GGA-PBEsol gives Ga2Zn3CdAg2S8 [P1, No. 1] a hole conductivity effective mass (directional harmonic mean) of 0.435 m0.

DFT-LDA gives lead(II) carbonate (PbCO3) [Pmmn, No. 59] (remark: doubtful) a hole conductivity effective mass (directional harmonic mean) of 2.617 m0.

r2SCAN meta-GGA gives calcium tetraborate (CaB4O7) [Cmcm, No. 63] (+1.2% biaxial strain in the (001) plane) a hole conductivity effective mass (directional harmonic mean) of 2.790 m0, a strain energy per atom of 2.877 meV per atom and an avg. in-plane stress (+ = tension) of 5.000 GPa.

r²SCAN+D3(BJ)-ATM predicts that magnesium metagermanate (MgGeO3) [Pbca, No. 61] has a hole conductivity effective mass (directional harmonic mean) of 6.328 m0.

rev-vdW-DF2 gives zirconium(IV) molybdate (ZrMo2O8) [P-3m1, No. 164] (-2% uniaxial strain along [11-20]) (remark: doubtful) a hole conductivity effective mass (directional harmonic mean) of 2.879 m0.

vdW-DF predicts that MoLi3O3H3 [R3, No. 146] (remark: doubtful) has a hole conductivity effective mass (directional harmonic mean) of 4.044 m0.

r²SCAN+D3(BJ) predicts that O1-nickel(IV) oxide (-0.8% uniaxial strain along [1-100]) (remark: doubtful: two programs disagree under rVV10) has a hole conductivity effective mass (directional harmonic mean) of 3.378 m0.

r²SCAN+D3(BJ) predicts that C16H11ClO [P1, No. 1] (-0.5% biaxial strain in the (001) plane) has a hole conductivity effective mass (directional harmonic mean) of 2.549 m0, a strain energy per atom of 0.016 meV per atom and an avg. in-plane stress (+ = tension) of -0.087 GPa.

r²SCAN+D3(BJ) gives C14H12F4Br2N2 [P21/c] (remark: doubtful: the cell isn't fully relaxed) a hole conductivity effective mass (directional harmonic mean) of 4.364 m0.

PBEsol+D3(BJ) gives SnCl3Br [Pmn2_1, No. 31] (at 0.5 GPa) a hole conductivity effective mass (directional harmonic mean) of 2.103 m0.

HSE12 gives PbHOBr [P6_3mc, No. 186] (remark: doubtful) a hole conductivity effective mass (directional harmonic mean) of 1.567 m0.

GGA-PBEsol predicts that SnCa4Te5 [I4/mmm, No. 139] has a hole conductivity effective mass (directional harmonic mean) of 0.097 m0.

rev-vdW-DF2 gives HCl [Pnma] a hole conductivity effective mass (directional harmonic mean) of 1.566 m0.

r2SCAN meta-GGA predicts that magnesium dicarbide (MgC2) [P4_2/mnm, No. 136] (+3% biaxial strain in the (100) plane) (remark: doubtful) has a hole conductivity effective mass (directional harmonic mean) of 1.442 m0.

r2SCAN meta-GGA gives alpha-gallium(II) telluride a hole conductivity effective mass (directional harmonic mean) of 0.374 m0. Measurements on GaTe (C2/m) find a hole mass of 1.34 m_e (monoclinic).

r2SCAN meta-GGA predicts that titanite-type CaGe2O5 [C2/c, No. 15] (+3.6% shear strain between [100] and [010]) has a hole conductivity effective mass (directional harmonic mean) of 2.714 m0, a strain energy per atom of 2.545 meV per atom and a tangential stress of 1.978 GPa.